First-principles data

HSE06 run on bixbyite diindium trioxide, missing O atom, charge +1, spin 1/2, about C1 symmetry, nucleus: In with 6 O at 2.17 to 2.28 Å, 3.36 Å from the atom with the most spin (remark: probably depends on the cell's size; the isotropic part lacks core polarization) finished: isotropic ¹¹⁵In hyperfine coupling a = 168 MHz, axial ¹¹⁵In hyperfine coupling b (A∥ = a + 2b) = 0.63 MHz